Simulation summary

Task: estimate the HSE06+D3(BJ) result for UO2Cl2 (space group R-3m) (remark: doubtful).
Answer: electron effective mass 7.36 m₀